According to r2SCAN with the coupling to phonons, BeB2 [Cmcm] has a Sommerfeld constant γ from r2SCAN of 0.66 mJ/(mol K²). At the r2SCAN with the coupling to phonons level, Sc₂Os₃Al [P6₃/mmc] shows a Sommerfeld constant γ from r2SCAN of 22.70 mJ/(mol K²). At the r2SCAN with the coupling to phonons level, Sc₃Si₅ [P6̄2m] shows a Sommerfeld constant γ from r2SCAN of 12.19 mJ/(mol K²). At the r2SCAN with the coupling to phonons level, Ni₃H₂Se [I4/mmm] shows a Sommerfeld constant γ from r2SCAN of 11.63 mJ/(mol K²). At the r2SCAN with the coupling to phonons level, HoRuAsO [P4/nmm] shows a Sommerfeld constant γ from r2SCAN of 2.64 mJ/(mol K²). According to r2SCAN with the coupling to phonons, Ra4Pb3Sn [Pmm2] has a Sommerfeld constant γ from r2SCAN of 6.12 mJ/(mol K²). According to r2SCAN with the coupling to phonons, NdTh [R3̄m] has a Sommerfeld constant γ from r2SCAN of 12.99 mJ/(mol K²). At the r2SCAN with the coupling to phonons level, Zr₅TiN₆ [C2/m] shows a Sommerfeld constant γ from r2SCAN of 19.08 mJ/(mol K²).